Computed values

formula	space group	method	optical absorption edge at 1 μm⁻¹ (direct transitions only) [eV]	computed absorption onset relative to the band gap [eV]	optical absorption edge at 10 μm⁻¹ (direct transitions only) [eV]	direct-transition absorption coefficient α(589 nm) [per μm]	ideal PCE at 0.5 μm absorber thickness (direct transitions only) [%]
PbZrO3	R-3	r²SCAN shifted to the HSE06 gap + spin-orbit coupling	4.04	0.42	4.29	0.00	0.0
CrRb2O3	#15	r²SCAN+U shifted to the HSE06 gap	3.51	0.08	4.59	0.00	0.8
Hf2Ba3O5S2	#139	r²SCAN shifted to the HSE06 gap	3.79	0.04	4.52	0.00	0.3
FeNiRbF6	#149	r²SCAN+U shifted to the HSE06 gap	4.82	0.44	4.93	0.00	0.0
CsCN7	#19	r²SCAN shifted to the HSE06 gap	4.79	0.20	4.79	0.00	0.0
Ba3Ge2B6O16	#2	r²SCAN shifted to the HSE06 gap	7.01	0.71	7.66	0.00	0.0
Cs3NaC2O6	#164	r²SCAN shifted to the HSE06 gap	6.40	1.26	7.63	0.00	0.0
NaK2RbH4	#63	r²SCAN shifted to the HSE06 gap	4.36	0.06	4.80	0.00	0.0
Bi3O2F5	#62	r²SCAN shifted to the HSE06 gap	5.08	0.45	5.63	0.00	0.0
CuRb5Cl6	#12	r²SCAN+rVV10 shifted to the HSE06 gap	5.58	1.40	6.47	0.00	0.0
NbCs3OS3	#160	r²SCAN+rVV10 shifted to the HSE06 gap	3.74	0.00	3.98	0.00	0.4
C5H5Br3GaN	#14	r²SCAN+rVV10 shifted to the HSE06 gap	4.86	0.03	5.20	0.00	0.0
SrS2H2	#164	r²SCAN+rVV10 shifted to the HSE06 gap	4.84	0.28	5.06	0.00	0.0
GaNa3F6	#148	r²SCAN shifted to the HSE06 gap	8.72	0.17	9.05	0.00	0.0
C13H18N2O3Sn	P-1	r²SCAN+rVV10 shifted to the HSE06 gap	3.04	0.01	3.07	0.00	3.9
ZnPtC4N4	#132	r²SCAN shifted to the HSE06 gap + spin-orbit coupling	5.25	0.05	5.25	0.00	0.0
PbFCl-type CaClF	-	r²SCAN shifted to the HSE06 gap	7.69	0.40	8.40	0.00	0.0
Sb6O13	#11	r²SCAN shifted to the HSE06 gap	3.80	0.94	4.17	0.00	0.5
KNaAg2I4	I222	r²SCAN+rVV10 shifted to the HSE06 gap	3.50	0.94	3.92	0.00	0.9
UCd2PbO6	#148	r²SCAN shifted to the HSE06 gap	3.67	0.60	3.81	0.00	0.8
AgTlKCl3	#11	r²SCAN+rVV10 shifted to the HSE06 gap	3.75	0.25	4.89	0.00	0.5
MgB12C2	C2/c	r²SCAN shifted to the HSE06 gap	4.05	0.77	4.66	0.00	0.1
C26H36CoN2O14	#2	r²SCAN+rVV10 shifted to the HSE06 gap	5.84	1.33	6.27	0.00	0.0
Nb2AcLaO8	#82	r²SCAN shifted to the HSE06 gap	5.94	0.12	6.05	0.00	0.0
TlK4I5	#87	r²SCAN+rVV10 shifted to the HSE06 gap	4.10	0.02	4.10	0.00	0.0
HgGdKS3	#63	r²SCAN+rVV10 shifted to the HSE06 gap	2.90	0.09	3.65	0.00	5.7
NaOCN	#160	r²SCAN shifted to the HSE06 gap	6.45	0.48	8.61	0.00	0.0
Al4Bi2BaO12	#87	r²SCAN shifted to the HSE06 gap	3.77	0.43	4.16	0.00	0.4
Be2MgBaF8	#12	r²SCAN shifted to the HSE06 gap	9.78	0.54	10.37	0.00	0.0
AmCm3V4O16	C222	r²SCAN shifted to the HSE06 gap	3.14	0.04	5.22	0.00	1.0
Mg2SeS	R-3m	r²SCAN shifted to the HSE06 gap	3.92	1.03	5.04	0.00	0.1
FeSrO2Cl	#12	r²SCAN+U shifted to the HSE06 gap	3.66	0.00	3.89	0.00	0.6